First-principles data

## system of one S atom and an unsupported 1H-WSe2 monolayer with one vacant Se site in its upper face, at the penetration transition state
r2SCAN+rVV10 results
remark: bonds of the sheet break open
guest harmonic frequency ω (highest mode, sheet held rigid): 413 cm⁻¹
frozen-sheet ν̃_harm of the 2nd highest guest mode: 231 cm⁻¹

## S/h-BN (one atom on a free-standing monolayer with a single B vacancy), in its as-landed position
r2SCAN+rVV10 results
guest harmonic frequency ω (highest mode, sheet held rigid): 501 cm⁻¹
frozen-sheet ν̃_harm of the 2nd highest guest mode: 490 cm⁻¹
3rd largest harmonic wavenumber from the guest-only partial Hessian (sheet fixed): 339 cm⁻¹

## one O2 molecule on pristine freestanding 1L InSe, at the penetration transition state
r2SCAN+rVV10 results
remark: the gas bonds to the opening on its way, and may stay there; the molecule can also react with the sheet
guest harmonic frequency ω (highest mode, sheet held rigid): 946 cm⁻¹
frozen-sheet ν̃_harm of the 2nd highest guest mode: 384 cm⁻¹
3rd largest harmonic wavenumber from the guest-only partial Hessian (sheet fixed): 267 cm⁻¹
ω_harm of the guest (frozen membrane, 4th highest mode): 146 cm⁻¹
ω_harm of the guest (frozen membrane, 5th highest mode): 140 cm⁻¹
magnitude of the imaginary frequency along the path for a fixed sheet: 121 cm⁻¹

## one S atom on free-standing monolayer 1H-WS2 with two S vacancies, one in each face and as close as they can be, at the penetration transition state
r2SCAN+rVV10 results
remark: bonds of the sheet break open; changing places with one of the sheet's atoms may be far easier
guest harmonic frequency ω (highest mode, sheet held rigid): 518 cm⁻¹
frozen-sheet ν̃_harm of the 2nd highest guest mode: 517 cm⁻¹
harmonic wave number of the guest with the sheet clamped, 3rd highest mode, imaginary as negative: -172 cm⁻¹